First-principles data

Q: What does DFT-r2SCAN give for monoclinic HfZr3N in Cm?
A: The volume is 19.4 Å³/atom.

Task: estimate the r2SCAN+rVV10 result for hexagonal NpHCl2 in P6_3/mmc.
Answer: net magnetic moment 0.00 μB/atom

Task: estimate the DFT-r2SCAN result for monoclinic Hf2Mn3Si in C2/m.
Answer: site moments (Hf) -0.26 μB

Q: What does r2SCAN shifted to the HSE06 gap give for orthorhombic CsSc3F10 in Pmma?
A: The refractive index at 589 nm (along a) is 1.51, the refractive index at 589 nm (along b) is 1.53 and the refractive index at 589 nm (along c) is 1.51.

Task: estimate the DFT-r2SCAN result for CaScAu4Zn2 in R-3m.
Answer: mean Bader charge (Ca) 1.43 e, mean Bader charge (Sc) 1.68 e, mean Bader charge (Au) -0.98 e and mean Bader charge (Zn) 0.40 e

Task: estimate the DFT-r2SCAN result for hexagonal CaCuAu in P-6m2.
Answer: reflectance (450 nm) 46 %, reflectance (550 nm) 52 %, reflectance (633 nm) 55 % and reflectance (650 nm) 54 %

Q: What does r2SCAN+U give for triclinic ordered Sr2FeW0.2Mo0.8O6 in P-1?
A: The volume is 12.4 Å³/atom.

Q: What does DFT-r2SCAN give for tetragonal Ta5AlP2 in I4/mcm?
A: The volume is 15.8 Å³/atom.

Q: What does DFT-r2SCAN give for monoclinic LiEuB3S6 in Cc?
A: The other spins edge below the valence band top is 2.41 eV and the other spins edge above the conduction band bottom is 0.09 eV.

Task: estimate the r2SCAN+rVV10 result for KTlSnSe2 in C2/m.
Answer: distance to the next valence band 0.34 eV

Q: What does DFT-r2SCAN give for orthorhombic YHfZn4 in Pmmm?
A: The volume is 18.0 Å³/atom.

Q: What does DFT-r2SCAN give for Y2FeB6 in Pbam?
A: The unscreened plasma energy of free electrons is 1.57 eV, the least unscreened plasma energy over polarisations is 1.41 eV, the lowest plasmon is 19.29 eV, the sunlight absorbed by an opaque piece is 53 %, the daylight through a 10 nm film is 26 % and the width of hyperbolic range is 0.00 eV.